Na2Sn(SH)6 [R-3] by r²SCAN+rVV10 => bulk modulus 17 GPa
intermetallic Pt5Cu [I4/mmm] by DFT (r2SCAN) => bulk modulus 255 GPa
intermetallic Pd4Ag3Hg [Amm2] by DFT (r2SCAN) => bulk modulus 137 GPa
Rh3Al [I4/mmm] by DFT (r2SCAN) => bulk modulus 241 GPa
AcCuSb2 (actinium copper antimonide) [I4/mmm] by DFT (PBEsol) => bulk modulus 70 GPa
CsC6 [P63/mmc] by DFT (r2SCAN) => bulk modulus 115 GPa
Ba5Nb16O25 (barium niobium oxide) [I4/mmm] by DFT (r2SCAN) => bulk modulus 185 GPa
RbAg7Al7MoF32 [P1] by DFT (r2SCAN) => bulk modulus 48 GPa
MgAl2GeSb4 [I-42m] by r²SCAN+rVV10 => bulk modulus 52 GPa
MgHf2TiN4 (magnesium hafnium titanium nitride) [P3_121] by DFT (r2SCAN) => bulk modulus 250 GPa
AlSi2B4O5N4(OH) [P1] by DFT (r2SCAN) => bulk modulus 74 GPa
Y5Si4 (yttrium silicide) [Pnma] by DFT (r2SCAN) => bulk modulus 78 GPa
LiSc6RhBr12 (lithium scandium rhodium bromide) [R-3] by r²SCAN+rVV10 => bulk modulus 30 GPa
Mn2FeRh4Sb [I41/amd] by DFT (r2SCAN) => bulk modulus 191 GPa
Bi2HgO4 [P21/c] by r²SCAN+rVV10 => bulk modulus 29 GPa
Ti3Sn2O8 (titanium tin oxide) [R32] by DFT (r2SCAN) => bulk modulus 33 GPa
Cs6W2O9 (cesium tungsten oxide) [I4/m] by DFT (r2SCAN) => bulk modulus 21 GPa
Cu4NiPt4IrTe11I4 [C2/m] by r²SCAN+rVV10 => bulk modulus 38 GPa
cadmium(II) oxide (CdO) [F-43m] by r²SCAN+rVV10 => bulk modulus 111 GPa; vs experiment: CdO (Fm-3m): bulk modulus = 140 GPa
TlInS2-II [R-3m] by r²SCAN+rVV10 => bulk modulus 58 GPa
AgTi3Se6 (silver titanium selenide) [P-31m] by DFT (r2SCAN) => bulk modulus 44 GPa
Mg38TeSe31S6 [P-6] by DFT (r2SCAN) => bulk modulus 67 GPa
CaAlGeN3 [Cc] by DFT (r2SCAN) => bulk modulus 165 GPa
Sr7CrTa4V4O24 [Pc] by r²SCAN+U => bulk modulus 164 GPa